Simulation summary

| Formula | Case | Method | Newly formed W–N bond distance in the final state [angstrom] | Newly formed H–O bond distance in the final state [angstrom] |
|---|---|---|---|---|
| α-cristobalite SiO₂(101) surface with 4.9 single silanol groups/nm² | reaction O-WF5* + Me2NNH2 → O-WF4(NHNMe2)* + HF (co-reactant's ligand exchange; following O-H* + WF6 → O-WF5* + HF; the grafted W is bonded to one O of the surface), 1.63 nm² cell | r2SCAN+rVV10 | 1.97 | 0.97 |